DFT results

Mn4GaZn (space group Cmmm), on the lattice of Mn4GaAl
functional: optB88-vdW
average DOS within approximately ±0.2 eV of the Fermi level: 0.931 states/eV per atom

PtPdSn4 (space group P4/mmm)
functional: DFT-LDA
calculated band-gap energy: 0.0 eV

ZrO2 (space group P42/nmc), +2.25% shear strain between [100] and [001]
functional: HSE06 hybrid DFT
calculated band-gap energy: 5.7 eV
measured: unstrained ZrO2 (tetragonal, P42/nmc): band gap 5.8 eV

r-BN (space group R3m), external pressure of 6 GPa
functional: optB88-vdW
CBM effective mass: 0.47 m₀

HfSn3S7Se (space group R3m), (0001) plane strained biaxially by -0.8%
functional: DFT (PBEsol)
orientationally averaged effective hole mass (harmonic average): 0.854 m₀
strain-induced change in total energy: 0.916 meV/atom
direction-averaged in-plane stress σip (positive for tension): -0.727 GPa

Ta4VC4 (space group I4/m)
functional: MACE-MPA-0 (machine-learned potential)
elastic stiffness constant C44: 136.7 GPa
Poisson's ratio νH in the Hill approximation: 0.251
aggregate compressional wave velocity VP: 5.978 km/s
transverse wave speed cT in a polycrystalline solid: 3.449 km/s
elastic Debye temperature θD: 500.8 K

C8H8OS2 (space group P-1)
functional: r2SCAN+D3(BJ)
heat of formation: -0.2 eV/atom

CdHfF6 (space group R-3)
functional: r2SCAN meta-GGA
remark: doubtful
orientationally averaged effective hole mass (harmonic average): 1.016 m₀

Al5P2As3 (space group I-4m2)
functional: RS-DDH
optical reflectivity at a wavelength of 589 nm: 24.06 %
refractive index at a wavelength of 589 nm: 2.925
imaginary part of the refractive index at 589 nm: 0.000
refractive index at a wavelength of 193 nm: 2.054
imaginary part of the refractive index at 193 nm: 3.034

Ti4PbSiN2 (space group P-6m2)
functional: HSE06 hybrid DFT
calculated band-gap energy: 0.0 eV

KLiNb2S6 (space group R3)
functional: DFT (PBEsol)
mean atomic volume: 25 Å3/atom

Fe3PtPd2Ni2 (space group Amm2), (010) plane strained biaxially by -1%
functional: PBEsol+DMFT
max. long-lived d moment (PM state): 2.722 μ_B
largest instantaneous d-shell magnetic moment: 2.889 μ_B

Na2AuBi3ZrS8 (space group C2/m)
functional: r2SCAN meta-GGA
CBM effective mass: 0.25 m₀

Cs3Na3As2 (space group P3m1)
functional: HSE06 hybrid DFT
calculated Eg^dir: 0.238 eV

VSiSe (space group P4/nmm)
functional: r2SCAN+rVV10
average DOS within approximately ±0.2 eV of the Fermi level: 0.502 states/eV per atom

IFCl2 (space group P-1)
functional: rVV10
remark: doubtful
orientationally averaged effective hole mass (harmonic average): 7.630 m₀